DFT results

formula  space group  theory  result
SnY6Si2Te3  C2/m  r2SCAN+rVV10  colour CIELAB (L*) 66; colour CIELAB (a*) 1; colour CIELAB (b*) 3; colour CIELAB (C*) 3
LiHfO5P  C2/c  r2SCAN shifted to the HSE06 gap  refractive index at 589 nm (perpendicular to the bc plane) 1.67; refractive index at 589 nm (along b) 1.71; refractive index at 589 nm (along c) 1.79
Mn3MgCl8  R-3m  HSE06 hybrid DFT  sizes of the largest moments within atomic spheres (Mn) 4.50 μB
FeWSi  Pnma  r2SCAN meta-GGA  net moment 0.00 μB per atom